Computed values

Ba3 Pd1 Zn2 in C2/m by r2SCAN → shear modulus of elasticity 7 GPa, Young's modulus of elasticity 19 GPa
Cl2 Ni5 O12 Te4 in C2/c by r2SCAN+U+rVV10 → shear modulus of elasticity 27 GPa, Young's modulus of elasticity 69 GPa